LAK run on Fe2TeSeS2 [No. 6] (remark: doubtful: it includes the strain energy of another functional's geometry) finished: formation energy = 0.0 eV per atom
DFT (LDA) run on NbWSeTe3 [No. 156] finished: electronic DOS in a window of about ±0.4 eV centered on the Fermi energy = 0.495 states/eV per atom
DFT-PBEsol run on AuLaO2 [No. 13] finished: orientationally averaged effective hole mass (harmonic average) = 0.423 m0, Hill shear modulus = 32.17 GPa, VRH-averaged elastic modulus E = 87.99 GPa, Voigt-Reuss-Hill Poisson ratio ν_VRH = 0.367, longitudinal sound speed in the polycrystalline material = 4.225 km/s
v2-sregTM run on Ir7Mo [No. 187] finished: electronic DOS in a window of about ±0.2 eV centered on the Fermi energy = 0.966 states/eV per atom
PET-OMat-S (machine-learned potential) run on Mo3Ti4 [No. 139] finished: second-order elastic constant C11 = 234.8 GPa, second-order elastic constant C12 = 103.4 GPa, second-order elastic constant C13 = 104.4 GPa, second-order elastic constant C33 = 170.9 GPa, second-order elastic constant C44 = -53.48 GPa
r2SCAN+D3(BJ) run on BiAg2SbS2Cl4 [No. 38] finished: median optical transition energy = 5.032 eV
PET-OMAD-S (machine-learned potential) run on orthorhombic TiLaO3 [No. 62], uniaxially strained by +0.8% along [001] finished: total energy per atom referenced to zero strain = 0.263 meV/atom, σ (uniaxial, tension positive) = 0.712 GPa
DFT-r2SCAN run on Al4Cu2AgIr [No. 156], uniaxially strained by +0.8% along [0001] finished: average transverse strain = -0.151 %
DFT-r2SCAN run on HfSiC2 [No. 156] finished: computed bandgap = 1.2 eV
LAK run on TaGaSrO5 [No. 15] finished: computed minimum direct energy gap = 4.411 eV
MACE-MPA-0 (machine-learned potential) run on TiZr4C2Se [No. 187] finished: softest optical mode frequency at q = 0 (negative if unstable) = 57.23 cm-1
r2SCAN+SOC run on RuNb7 [No. 229] finished: electronic DOS in a window of about ±0.2 eV centered on the Fermi energy = 1.087 states/eV per atom